{"formula": "reconstructed m-HfO2(001) (initially bare) with 11.4 O→S substitutions per nm²", "case": "recoil ejection of HfS from the surface, kick along the outward normal to the group HfS as a whole with ligands that it shared with its neighbours, which has 2 Hf-O, 4 Hf-S and 2 S-Hf bonds to the surface and whose Hf lies 1.36 Å below the highest atom, 1.06 nm² cell at 0 K, one trajectory after a recoil of 19.54 eV", "xc": "r2SCAN molecular dynamics", "vertical displacement of HfS at 106.32 fs [Å]": 3.57, "vertical displacement of HfS at 127.17 fs [Å]": 4.06, "vertical displacement of HfS at 151.03 fs [Å]": 4.55, "vertical displacement of HfS at 178.03 fs [Å]": 5.02, "vertical displacement of HfS at 211.03 fs [Å]": 5.51, "vertical displacement of HfS at 253.03 fs [Å]": 6.02}